Q: What does GGA-PBEsol give for neutral V_{Sc} (next to 4 Ag, 1 Al, 3 In and 6 Sc) in Sc₄Ag₂InAl [R3̄m, no. 166] (pure-element reservoirs, 32-atom supercell)?
A: The formation energy is 1.94 eV.